DFT results

a-In-Ga-O (cation ratio In:Ga = 1:5), Ga atom (bonded to 4 O at 1.82 to 1.90 Å) (the 2nd highest in coupling of 3 such), quenched structure 8, no defects | HSE06 on r2SCAN geometries (remark: such values missed their lab check; a learned potential made the glass) | quadrupole coupling C_Q of ⁷¹Ga: 20.9 MHz
NH₂NH* dissociation to NH₂N* + H* at the (111) surface of platinum | optB88-vdW//rev-vdW-DF2 (remark: not checked against measurements) | reaction energy (each species adsorbed separately): 0.16 eV
Al(CH₂CHCH₂)(CH₃)₂ surface species on a NiAl(100) slab with aluminum termination | detailed balance with unit sticking on RPBE//rev-vdW-DF2 (remark: the same calculation in rev-vdW-DF2 missed its lab check on binding energies) | log10 of the desorption rate constant in s⁻¹ (200 °C): 4.8 | log10 of the desorption rate constant in s⁻¹ (300 °C): 7.3 | log10 of the desorption rate constant in s⁻¹ (400 °C): 9.1
amorphous Si₃N₄ substrate covered with NH₂ at 4.3 per nm² and NH at 4.3 per nm², etch step (*N)SiF3 + HCl(g) → *NH + SiClF3(g) (HCl breaking the last Si-N back bond; once the site has reacted with 2 HF), reaction site: Si, initial bonds to F: 1.57, 1.58 and 1.59 Å, to N: 1.68 Å, bond broken: 1.68 Å, cell area: 1.16 nm² | RPBE//r2SCAN+rVV10 (remark: r2SCAN+rVV10 missed its lab check on barriers; a higher saddle may lie on the way; its edge-sharing tetrahedra may be unusually reactive; one patch of a glass that a learned potential made; one site of one small amorphous model; the reference surface relaxed to a lower form; the surface is metastable, as it has a lower form) | transition-state energy (relative to the separated reactants): 2.74 eV | reverse barrier (from the adsorbed products): 2.95 eV
a-Ga-Zn-O (cation ratio Ga:Zn = 5:1), Ga atom (neighbours O at 1.82, 1.90 and 1.93 Å; H at 1.54 Å; nearest metal Zn at 3.05 Å; 1.54 Å from the defect) at an O vacancy with one H 2.8 Å away (charge -1; as H on metal; the missing O was bonded to 3 Ga; the metals nearest to the vacant site are Ga at 1.5 Å, Ga at 1.6 Å, Ga at 2.3 Å, Ga at 2.9 Å and Ga at 3.1 Å) | r2SCAN (remark: such values missed their lab check; a learned potential made the glass; metals trap two of the electrons) | quadrupole coupling C_Q of ⁷¹Ga: -24.0 MHz | field-gradient asymmetry η: 0.68
the aqueous equilibrium [Ru(C2H4NO2)(H2O)4]⁺ ⇌ [Ru(C2H4NO2)(OH)(H2O)3] + H⁺, ligand, in any protonation state: glycinate | ωB97M-V/SMD//B3LYP-D4 with 12 explicit outer waters (remark: this method missed its lab check; the method's mean absolute error on like measurements is 1.6 log units) | pKa at 25 °C: 9.9 | standard Gibbs energy of reaction at 25 °C: 56.6 kJ/mol
amorphous In-Ga-Zn oxide (In:Ga:Zn = 3:2:1), Zn atom (neighbours O at 1.87, 1.91 and 2.03 Å; nearest metal Zn at 3.13 Å; 2.4 Å from the defect) at interstitial H (charge +1; as a hydroxyl; nearest metals Zn at 2.4 Å, In at 2.6 Å, Zn at 2.8 Å, Ga at 3.2 Å and Ga at 3.4 Å) | LAK ΔSCF on r2SCAN geometries (remark: not checked against measurements; a learned potential made the glass; without the cell's charged background, about 0.2 eV higher per unit of positive charge) | core-level Zn 2p binding-energy shift (relative to its element's mean in the defect-free film): 0.66 eV
alpha-Al2O3 in R-3c, interstitial N, charge -3 | HSE06 (partly with r2SCAN force constants) + T-matrix (remark: not checked against measurements; the defect's scattering is probably a little low; a charged defect's resonance can depend on the cell's size) | lowest resonant phonon-scattering frequency (sharp or broad, from the scattering phase shifts): 5.3 THz